{"compound": "NbSnS3Se", "space_group": "Cm", "system": "sheet, 2 layers", "method": "DFT-LDA", "work function φ [eV]": 5.7}
{"compound": "BaCo2As2", "space_group": "I4/mmm", "system": "(101) slab, 3.7-Å-thick slab", "method": "DFT (PBEsol)", "work function φ [eV]": 4.3}